formula	space group	functional	mass density [g cm⁻³]	E_compound − E_competing phases [meV atom⁻¹]	atomisation energy per atom [eV per atom]
CoC2PO4NH6	P-1	r2SCAN+rVV10	2.53	85	4.56